Relaxed structures from a DFT study of an O vacancy near the interface of SiO2 on Si0.75Ge0.25(001) strained to Si

They can include metastable forms and reference structures, such as a clean host or a free molecule. Learned potentials proposed many of the starting structures, and made any amorphous part.

A periodic cell (Ge20H6O68Si113), relaxed in r2SCAN:
207
Lattice="10.8886 0 0 0 10.8886 0 0.5327 0.1803 30.2467" pbc="T T T"
O 2.804 8.214 0.124
O 8.307 2.729 0.242
Si 4.392 4.138 0.65
Si 1.639 7.127 0.576
Si 3.929 9.336 0.597
Si 1.275 1.301 0.693
Si 9.141 9.128 0.736
Si 7.234 1.583 0.757
Si 9.418 3.805 0.827
Si 7.452 7.399 0.755
Si 2.793 5.437 1.837
Si 2.822 0.055 1.95
Si 5.571 8.222 1.924
Si 8.31 5.543 1.971
Si 0.091 8.224 1.961
Si 5.675 2.786 2.056
Si 8.282 10.868 2.086
Si 10.923 2.627 2.157
Si 4.198 6.791 3.246
Si 4.21 1.411 3.318
Si 1.492 4.081 3.308
Si 1.473 9.569 3.333
Si 6.995 4.163 3.4
Si 9.701 6.819 3.371
Si 6.847 9.561 3.397
Si 9.61 1.294 3.507
Si 2.87 8.184 4.647
Si 2.871 2.769 4.701
Ge 5.526 5.46 4.738
Si 8.294 8.197 4.703
Ge 5.506 0.03 4.783
Si 8.311 2.766 4.777
Ge 0.138 5.419 4.756
Ge 0.123 10.834 4.83
Ge 1.522 1.401 6.146
Ge 1.541 6.838 6.124
Ge 6.947 6.845 6.14
Si 4.158 9.504 6.138
Ge 6.934 1.413 6.171
Si 4.191 4.082 6.15
Si 9.666 4.064 6.178
Si 9.614 9.483 6.182
Si 5.551 2.759 7.545
Si 2.872 5.448 7.538
Si 8.306 5.432 7.519
Si 5.549 8.195 7.527
Si 11.008 8.156 7.525
Si 2.848 10.876 7.528
Si 8.297 10.888 7.543
Si 11.02 2.728 7.557
Si 4.194 1.378 8.87
Si 9.646 1.367 8.916
Si 1.522 4.067 8.895
Si 6.956 4.081 8.899
Si 4.213 6.826 8.909
Si 9.659 6.789 8.879
Si 1.485 9.511 8.885
Si 6.925 9.532 8.895
Si 8.305 8.157 10.222
Si 2.892 2.734 10.272
Si 8.307 2.741 10.293
Ge 5.58 5.431 10.294
Ge 11.011 5.4 10.273
Si 2.86 8.196 10.274
Ge 5.532 10.904 10.272
Ge 11.003 10.853 10.297
Ge 1.55 1.357 11.681
Ge 6.903 1.405 11.706
Si 4.231 4.055 11.701
Si 9.669 4.052 11.707
Ge 1.528 6.784 11.675
Ge 6.988 6.821 11.7
Si 9.609 9.461 11.652
Si 4.178 9.555 11.689
Si 11.057 2.703 13.048
Si 10.957 8.095 13.015
Si 5.567 8.22 13.007
Si 8.234 10.81 12.991
Si 2.924 5.423 13.074
Si 8.347 5.419 13.099
Si 2.873 10.891 13.143
Si 5.548 2.763 13.172
Si 9.629 1.268 14.249
Si 1.443 9.415 14.333
Si 1.577 4.037 14.411
Si 4.282 6.868 14.388
Si 6.893 9.51 14.439
Si 6.992 4.117 14.506
Si 9.669 6.782 14.498
Si 4.201 1.394 14.58
Si 10.917 10.737 15.598
Si 8.395 2.63 15.693
Si 2.824 8.139 15.728
Ge 11.106 5.384 15.817
Si 8.298 8.202 15.803
Ge 5.786 5.715 15.855
Ge 5.589 10.882 15.933
Si 3.05 2.96 15.957
O 1.083 0.886 16.307
Si 10.081 3.601 16.992
Si 7.323 1.143 17.146
Si 4.232 4.583 17.113
Si 1.823 6.543 17.132
Si 9.439 9.735 17.106
Si 3.985 9.564 17.153
Si 0.827 1.996 17.46
O 2.332 2.62 17.454
Ge 6.974 7.153 17.492
O 3.044 5.586 17.667
O 8.393 10.889 17.657
H 3.052 10.494 17.849
H 9.624 3.992 18.339
O 6.842 2.017 18.434
O 5.035 3.974 18.395
O 1.09 7.16 18.446
O 10.005 8.941 18.43
Si 5.398 8.518 18.663
O 0.37 1.191 18.787
Si 6.337 3.379 19.142
O 7.544 4.469 19.24
Si 10.643 7.657 19.199
O 9.58 6.423 19.295
Si 7.988 6.037 19.414
O 5.983 9.826 19.492
O 4.916 7.46 19.834
Si 10.97 1.259 20.372
O 5.862 2.984 20.619
O 9.379 1.21 20.721
O 11.124 8.159 20.662
O 0.689 2.654 20.886
O 7.617 6.423 20.964
Si 5.718 10.362 21.004
O 0.746 10.812 21.029
O 4.64 0.675 21.097
O 3.274 2.895 21.198
Si 4.714 2.25 21.479
Si 4.856 7.543 21.475
O 1.731 4.988 21.611
Si 10.97 9.452 21.621
O 7.09 10.978 21.563
Si 8.651 0.269 21.83
Si 1.833 3.36 21.773
O 3.295 7.228 21.825
O 9.376 9.71 21.805
O 5.193 9.097 21.879
Si 6.729 6.28 22.34
Si 2.459 6.068 22.571
O 6.662 4.705 22.789
O 5.16 2.492 23.019
O 0.769 9.149 23.046
O 8.835 0.918 23.289
O 1.558 2.859 23.281
O 3.586 5.223 23.38
O 1.42 6.688 23.635
O 7.446 7.047 23.605
Si 6.136 3.532 23.791
H 1.993 3.275 24.032
Si 0.593 7.98 24.148
O 9.931 7.58 24.261
O 7.299 2.66 24.495
Si 8.1 1.264 24.677
Si 8.474 7.252 24.849
Si 3.948 5.096 24.944
O 5.319 4.255 24.991
O 7.124 10.911 25.111
O 2.707 4.254 25.56
O 4.11 6.572 25.567
O 1.133 8.48 25.578
O 8.593 5.883 25.732
O 9.28 1.485 25.759
O 7.999 8.494 25.797
H 2.639 10.505 25.846
O 5.451 8.861 25.943
Si 6.88 9.637 26.102
O 0.72 2.738 26.399
Si 4.537 7.707 26.645
Si 2.021 9.397 26.581
Si 10.112 2.289 26.875
Si 1.997 3.609 26.862
O 9.306 3.671 27.188
Si 8.908 5.25 27.194
O 3.197 8.435 27.197
O 3.087 2.664 27.588
O 6.926 10.252 27.609
O 5.23 4.23 27.678
O 1.058 10.011 27.733
O 1.596 4.832 27.825
O 5.364 6.912 27.804
O 10.144 6.082 27.872
O 5.357 1.506 27.964
O 10.312 1.241 28.106
O 7.562 5.413 28.07
Si 4.542 2.871 28.259
Si 5.982 5.512 28.355
Si 6.142 0.278 28.694
Si 0.527 5.592 28.765
Si 11.002 10.811 28.776
O 9.907 9.784 29.403
O 1.329 6.794 29.494
O 5.095 10.22 29.498
H 7.712 7.341 29.566
O 7.203 0.966 29.693
O 10.853 4.52 29.826
O 4.411 3.147 29.851
H 2.335 2.445 29.972
O 5.743 5.412 29.962
O 0.968 0.374 30.068

A periodic cell (Ge20H6O68Si113), relaxed in r2SCAN:
207
Lattice="10.8886 0 0 0 10.8886 0 0.5327 0.1803 30.2467" pbc="T T T"
O 2.834 8.211 0.133
O 8.333 2.727 0.239
Si 4.411 4.128 0.638
Si 1.671 7.122 0.585
Si 3.962 9.331 0.602
Si 1.306 1.284 0.69
Si 9.164 9.122 0.731
Si 7.259 1.578 0.751
Si 9.448 3.798 0.824
Si 7.472 7.395 0.754
Si 2.816 5.426 1.839
Si 5.594 8.212 1.931
Si 2.85 0.049 1.955
Si 5.691 2.776 2.049
Si 8.33 5.536 1.965
Si 0.109 8.216 1.96
Si 8.299 10.86 2.084
Si 0.055 2.611 2.153
Si 4.213 6.784 3.25
Si 4.227 1.408 3.323
Si 1.506 4.072 3.307
Si 1.486 9.566 3.332
Si 7.007 4.159 3.393
Si 9.713 6.815 3.371
Si 6.862 9.557 3.401
Si 9.622 1.287 3.506
Si 2.876 8.176 4.646
Si 2.88 2.762 4.705
Ge 5.536 5.45 4.739
Si 8.303 8.19 4.708
Si 8.317 2.759 4.773
Ge 0.145 5.409 4.755
Ge 0.13 10.826 4.83
Ge 5.516 10.91 4.788
Ge 1.522 1.396 6.148
Ge 1.542 6.834 6.124
Ge 6.948 6.839 6.144
Si 4.156 9.497 6.138
Ge 6.938 1.41 6.173
Si 4.194 4.078 6.154
Si 9.665 4.058 6.178
Si 9.617 9.48 6.186
Si 5.55 2.752 7.549
Si 2.869 5.443 7.541
Si 8.302 5.423 7.522
Si 11.006 8.148 7.528
Si 5.538 8.186 7.53
Si 2.842 10.867 7.531
Si 8.294 10.882 7.546
Si 11.014 2.721 7.559
Si 4.184 1.373 8.87
Si 9.637 1.363 8.924
Si 1.512 4.065 8.895
Si 6.949 4.074 8.907
Si 4.202 6.819 8.921
Si 9.652 6.784 8.88
Si 1.476 9.506 8.892
Si 6.91 9.529 8.891
Si 8.283 8.149 10.213
Si 2.878 2.728 10.27
Si 8.294 2.733 10.307
Ge 5.567 5.418 10.306
Ge 10.998 5.393 10.277
Si 2.842 8.189 10.287
Ge 10.988 10.846 10.305
Ge 5.516 10.898 10.273
Si 9.57 9.459 11.645
Ge 1.532 1.36 11.683
Ge 6.877 1.4 11.716
Si 4.21 4.04 11.71
Si 9.654 4.053 11.718
Ge 1.5 6.78 11.689
Ge 6.975 6.818 11.703
Si 4.162 9.552 11.695
Si 10.895 8.086 13.01
Si 5.554 8.217 13.008
Si 8.197 10.797 13
Si 11.039 2.701 13.059
Si 2.906 5.414 13.077
Si 8.326 5.417 13.112
Si 2.852 10.892 13.144
Si 5.519 2.748 13.194
Si 9.588 1.268 14.243
Si 1.382 9.423 14.291
Si 1.561 4.036 14.423
Si 4.266 6.865 14.381
Si 6.963 4.119 14.517
Si 9.625 6.784 14.533
Si 6.863 9.497 14.464
Si 4.183 1.365 14.614
Si 10.873 10.737 15.586
Si 8.361 2.627 15.698
Si 2.762 8.139 15.651
Ge 11.092 5.394 15.826
Ge 5.763 5.724 15.877
Si 8.239 8.195 15.864
Si 3.031 2.951 15.974
Ge 5.561 10.831 15.988
O 1.022 0.921 16.269
Si 10.048 3.615 16.982
Si 4.216 4.579 17.125
Si 1.822 6.564 17.125
Si 3.777 9.642 17.093
Si 9.414 9.737 17.122
Si 7.296 1.134 17.155
Si 0.781 2.012 17.442
O 2.294 2.615 17.461
H 2.861 10.711 17.546
Ge 6.918 7.133 17.593
O 3.035 5.597 17.667
O 8.384 10.904 17.675
H 9.603 3.993 18.334
O 6.795 2.006 18.436
O 5.034 4.011 18.423
O 1.109 7.207 18.436
O 4.056 8.701 18.422
O 9.991 8.948 18.443
O 11.201 1.198 18.761
Si 5.463 8.311 19.14
Si 6.329 3.374 19.156
Si 10.657 7.668 19.195
O 7.566 4.429 19.259
O 9.63 6.4 19.264
Si 8.048 5.988 19.418
O 6.091 9.772 19.635
Si 10.96 1.288 20.351
O 5.857 2.982 20.634
O 9.38 1.262 20.747
O 11.117 8.171 20.666
O 0.711 2.68 20.837
O 7.734 6.365 20.984
O 0.738 10.837 20.995
O 4.659 0.659 21.146
Si 5.772 10.375 21.117
O 3.282 2.868 21.231
Si 5.034 7.565 21.42
Si 4.728 2.24 21.51
O 1.793 5.005 21.556
O 3.454 7.151 21.608
Si 10.965 9.483 21.602
O 7.104 0.18 21.682
Si 1.839 3.379 21.75
O 9.372 9.745 21.792
Si 8.681 0.319 21.872
O 5.269 9.103 22.009
Si 6.838 6.253 22.357
Si 2.571 6.096 22.462
O 6.739 4.682 22.812
O 5.187 2.496 23.043
O 0.766 9.218 23.032
O 8.928 0.946 23.332
O 1.504 2.922 23.259
O 3.657 5.261 23.338
O 1.561 6.796 23.504
O 7.568 7.028 23.605
Si 6.174 3.526 23.812
H 1.942 3.333 24.012
Si 0.688 8.015 24.107
O 10.051 7.539 24.287
O 7.323 2.645 24.529
Si 8.151 1.264 24.706
Si 3.975 5.118 24.91
Si 8.579 7.241 24.86
O 5.342 4.271 24.989
O 7.186 10.894 25.112
O 2.72 4.285 25.519
O 1.259 8.503 25.527
O 4.135 6.583 25.554
O 8.663 5.873 25.748
O 9.309 1.483 25.808
O 8.091 8.492 25.793
O 5.531 8.831 25.928
H 2.711 10.552 25.89
Si 6.951 9.617 26.1
O 0.762 2.742 26.385
Si 4.593 7.702 26.636
Si 2.095 9.413 26.579
Si 2.04 3.621 26.833
Si 10.167 2.292 26.898
O 9.366 3.672 27.222
Si 8.964 5.25 27.215
O 3.272 8.455 27.2
O 3.143 2.677 27.538
O 6.969 10.234 27.609
O 5.307 4.206 27.672
O 1.091 9.983 27.722
O 1.638 4.827 27.819
O 5.408 6.891 27.791
O 10.194 6.09 27.89
O 5.383 1.483 27.959
O 10.392 1.245 28.125
O 7.615 5.415 28.084
Si 4.586 2.862 28.241
Si 6.032 5.499 28.354
Si 6.179 0.262 28.69
Si 0.576 5.584 28.771
Si 11.053 10.791 28.777
O 9.94 9.78 29.399
O 1.38 6.785 29.496
O 5.137 10.206 29.503
H 7.72 7.347 29.566
O 7.239 0.962 29.683
O 4.426 3.145 29.83
O 10.898 4.513 29.831
H 2.352 2.427 29.958
O 5.771 5.402 29.958
O 1.028 0.33 30.072

A periodic cell (Ge20H6O68Si113), relaxed in HSE06:
207
Lattice="10.8886 0 0 0 10.8886 0 0.5327 0.1803 30.2467" pbc="T T T"
O 2.816 8.205 0.155
O 8.311 2.728 0.274
Si 1.653 7.117 0.599
Si 3.938 9.328 0.623
Si 1.285 1.288 0.709
Si 4.406 4.144 0.659
Si 7.239 1.579 0.775
Si 7.468 7.395 0.786
Si 9.156 9.128 0.757
Si 9.423 3.8 0.852
Si 2.812 5.437 1.857
Si 5.583 8.216 1.945
Si 2.822 0.04 1.971
Si 8.317 5.538 1.998
Si 0.1 8.215 1.977
Si 5.677 2.781 2.067
Si 8.289 10.864 2.102
Si 0.045 2.618 2.169
Si 4.211 1.406 3.327
Si 1.504 4.074 3.316
Si 4.207 6.789 3.265
Si 6.998 4.156 3.413
Si 9.708 6.815 3.387
Si 1.478 9.557 3.352
Si 6.856 9.556 3.41
Si 9.616 1.29 3.519
Si 2.878 2.764 4.71
Si 2.878 8.178 4.661
Si 8.302 8.194 4.712
Si 8.317 2.761 4.785
Ge 0.148 5.411 4.763
Ge 5.531 5.454 4.751
Ge 0.127 10.828 4.84
Ge 5.51 10.915 4.79
Ge 1.547 6.831 6.133
Ge 6.953 6.841 6.148
Si 4.163 9.5 6.146
Ge 1.526 1.396 6.153
Ge 6.938 1.408 6.178
Si 4.194 4.076 6.159
Si 9.671 4.059 6.183
Si 9.616 9.478 6.192
Si 5.555 2.755 7.549
Si 2.877 5.442 7.545
Si 8.312 5.426 7.522
Si 5.553 8.192 7.532
Si 11.011 8.15 7.529
Si 2.852 10.87 7.533
Si 8.301 10.882 7.547
Si 0.133 2.724 7.561
Si 4.197 1.374 8.87
Si 9.647 1.363 8.916
Si 1.525 4.062 8.896
Si 6.961 4.075 8.898
Si 4.216 6.823 8.91
Si 9.661 6.785 8.879
Si 1.488 9.505 8.884
Si 6.929 9.528 8.896
Si 8.308 8.152 10.218
Si 2.895 2.729 10.268
Si 8.309 2.736 10.29
Ge 5.584 5.427 10.29
Ge 11.014 5.397 10.271
Si 2.861 8.192 10.272
Ge 11.005 10.848 10.292
Ge 5.535 10.901 10.27
Si 9.611 9.457 11.645
Ge 1.552 1.352 11.674
Ge 6.905 1.403 11.706
Si 9.669 4.049 11.699
Si 4.232 4.05 11.694
Ge 1.53 6.782 11.674
Ge 6.989 6.819 11.695
Si 4.177 9.552 11.683
Si 11.056 2.7 13.035
Si 10.957 8.096 13.01
Si 5.564 8.217 12.997
Si 8.237 10.802 12.984
Si 2.929 5.417 13.065
Si 8.347 5.414 13.089
Si 2.874 10.886 13.137
Si 5.544 2.761 13.165
Si 9.634 1.264 14.234
Si 1.446 9.414 14.329
Si 1.576 4.032 14.393
Si 4.281 6.865 14.377
Si 6.889 9.505 14.425
Si 6.99 4.114 14.492
Si 9.664 6.781 14.483
Si 4.197 1.39 14.57
Si 10.913 10.735 15.586
Si 8.394 2.624 15.667
Si 2.826 8.134 15.719
Ge 11.106 5.382 15.789
Ge 5.786 5.715 15.842
Si 8.285 8.192 15.787
Si 3.039 2.956 15.941
Ge 5.587 10.876 15.919
O 1.068 0.87 16.322
Si 10.075 3.602 16.959
Si 7.323 1.142 17.123
Si 4.225 4.577 17.093
Si 1.82 6.535 17.114
Si 3.987 9.556 17.144
Si 9.427 9.727 17.078
Si 0.817 2.003 17.45
O 2.32 2.62 17.432
Ge 6.97 7.148 17.488
O 3.04 5.58 17.645
O 8.39 10.886 17.627
H 3.053 10.486 17.835
H 9.607 4.006 18.297
O 6.845 2.024 18.404
O 5.037 3.969 18.368
O 1.078 7.149 18.423
O 9.998 8.926 18.39
Si 5.396 8.516 18.663
O 0.354 1.235 18.793
Si 6.333 3.376 19.122
O 7.538 4.465 19.23
Si 10.638 7.657 19.175
O 9.575 6.426 19.29
Si 7.988 6.029 19.412
O 5.969 9.828 19.487
O 4.929 7.461 19.838
Si 10.966 1.281 20.377
O 5.849 2.976 20.592
O 11.123 8.18 20.626
O 9.382 1.23 20.741
O 0.689 2.665 20.905
O 7.622 6.405 20.963
Si 5.719 10.361 21
O 0.744 10.826 21.01
O 4.641 0.671 21.1
O 3.271 2.889 21.206
Si 4.714 2.247 21.47
Si 4.874 7.543 21.477
O 7.094 10.974 21.546
O 1.742 4.988 21.629
Si 10.971 9.464 21.594
Si 8.65 0.272 21.83
Si 1.838 3.362 21.787
O 3.318 7.218 21.828
O 9.381 9.72 21.785
O 5.204 9.097 21.879
Si 6.748 6.278 22.345
Si 2.469 6.075 22.58
O 6.657 4.709 22.798
O 5.17 2.493 23.003
O 0.77 9.157 23.015
O 8.82 0.897 23.299
O 1.567 2.86 23.293
O 3.584 5.231 23.4
O 1.426 6.711 23.626
O 7.478 7.035 23.605
Si 6.134 3.529 23.788
H 1.989 3.281 24.045
Si 0.605 8.006 24.134
O 9.947 7.608 24.274
O 7.295 2.655 24.488
Si 8.098 1.264 24.684
Si 8.494 7.261 24.855
O 5.31 4.236 24.991
Si 3.95 5.091 24.957
O 7.126 10.918 25.142
O 1.161 8.526 25.547
O 2.706 4.261 25.58
O 4.132 6.561 25.581
O 8.63 5.9 25.745
O 9.284 1.504 25.751
O 7.997 8.499 25.795
H 2.671 10.534 25.889
O 5.458 8.855 25.965
Si 6.882 9.637 26.12
O 0.731 2.731 26.415
Si 2.035 9.41 26.586
Si 4.543 7.7 26.658
Si 10.119 2.289 26.876
Si 2.003 3.606 26.878
O 9.323 3.676 27.19
Si 8.927 5.255 27.203
O 3.198 8.427 27.192
O 3.1 2.671 27.599
O 6.919 10.247 27.629
O 5.257 4.218 27.691
O 1.057 10 27.735
O 1.592 4.817 27.848
O 5.362 6.901 27.818
O 10.156 6.078 27.899
O 5.355 1.5 27.998
O 10.309 1.225 28.093
O 7.573 5.422 28.063
Si 4.552 2.873 28.276
Si 5.996 5.507 28.363
Si 6.146 0.274 28.72
Si 0.535 5.582 28.791
Si 11.008 10.808 28.777
O 9.924 9.784 29.427
O 1.349 6.772 29.522
O 5.109 10.218 29.533
H 7.732 7.327 29.599
O 7.209 0.964 29.713
O 4.41 3.166 29.861
O 10.854 4.522 29.855
H 2.381 2.434 30.014
O 5.765 5.406 29.969
O 0.98 0.39 30.054
